crystal	system	method	remark	ν̃_harm [cm^-1]
α-cristobalite SiO2(101) with 4.9 single silanols per nm²	band of the Si-O stretch of O bonded to Hf and Si (mixed with the Hf-O stretch of O bonded to Hf and Si; one mode per cell) at the reacting site after the step O-HfCl3* + MeOH → O-HfCl2(OMe)* + HCl (earlier: HfCl4 binds at O-H and loses Cl as HCl), 1.6 nm² cell	rev-vdW-DF2	such values missed their lab check in r2SCAN+rVV10; the product may have lower forms	1004